DFT results

Compound	Space group	Case	Functional	Remark	Result
ZrTaN<sub>2</sub>	No. 26	-	PET-OMAD-S (machine-learned potential)	-	bulk modulus B 207 GPa
BiSr<sub>2</sub>Cl	No. 166	-	HSE12	-	average volume per atom 36.1 A^3/atom
Y<sub>2</sub>CN<sub>2</sub>O<sub>2</sub>	No. 194	+2.25% strain along [0001], no Poisson relaxation	PBEsol	-	lowest Γ-point phonon frequency excluding acoustic modes (imaginary reported as negative) 33.07 cm-1; direction-averaged optical dielectric constant 4.105; isotropically averaged refractive index n(λ → ∞) 2.026; n<sub>e</sub> − n<sub>o</sub> 0.315
LaAlWO6	P312	-	PBEsol	-	static relative permittivity 27.5
NiLaCa<sub>2</sub>Sr	No. 123	(100) in-plane biaxial strain of -2.25%	MS1	-	average volume per atom 35.8 A^3/atom
LiK<sub>2</sub>I<sub>2</sub>Br	No. 71	-	r2SCAN	-	lowest Γ-point phonon frequency excluding acoustic modes (imaginary reported as negative) -130.8 cm-1; direction-averaged optical dielectric constant 2.845; isotropically averaged refractive index n(λ → ∞) 1.687
CdZnGeS4	I-4	-	PBEsol	-	C<sub>13</sub> 30.27 GPa; C<sub>33</sub> 56.21 GPa; C<sub>44</sub> 32.21 GPa; ν<sub>VRH</sub> 0.254; longitudinal wave velocity of the polycrystalline aggregate 4.180 km/s; S-wave velocity of the polycrystalline material 2.400 km/s
Sn5SSe4	C2/m	-	r2SCAN	-	calculated energy gap 0.00 eV
Bi<sub>3</sub>SbSi<sub>2</sub>O<sub>10</sub>	No. 1	-	PBEsol	doubtful	average distance from Sb to its 6 nearest neighbors 2.319 Å
ScBS<sub>3</sub>	No. 12	-	PBEsol	doubtful	direction-averaged optical dielectric constant 9.747; isotropically averaged refractive index n(λ → ∞) 3.122
ordered MoAs<sub>0.5</sub>P<sub>0.5</sub>	No. 44	keeping the Ta<sub>2</sub>AsP lattice	HSE06	-	calculated energy gap 0.00 eV
ordered SrGaAlTe<sub>0.5</sub>S<sub>3.5</sub>	No. 8	uniaxial strain ∥ [100]: -2.4%	PET-OMAD-S (machine-learned potential)	-	average volume per atom 23.6 A^3/atom
CdCu<sub>2</sub>SiS<sub>2</sub>Te<sub>2</sub>	No. 5	uniaxial strain ∥ [001]: +2%	HSE06	-	calculated energy gap 1.60 eV
ordered La<sub>3</sub>As<sub>1.5</sub>P<sub>0.5</sub>	No. 8	uniaxial strain ∥ [100]: +1%	HSE06	-	calculated energy gap 0.00 eV
PdSrO<sub>3</sub>	No. 182	-	B3PW91	-	calculated energy gap 3.75 eV
Pt<sub>2</sub>NbMn	No. 123	-	PBEsol	-	C<sub>12</sub> 191.3 GPa; C<sub>13</sub> 169.2 GPa; C<sub>33</sub> 420.9 GPa; C<sub>44</sub> 161.9 GPa; largest atomic spin magnetic moment 2.552 Bohr magnetons; ν<sub>VRH</sub> 0.261